First-principles data

MgAlTe2I(101) surface (space group #122) | r2SCAN+rVV10 | surface energy γ: 0.47 J/m^2
La2RuVO6 (space group #14) | DFT-r2SCAN | cell volume per atom: 12.2 Å3/atom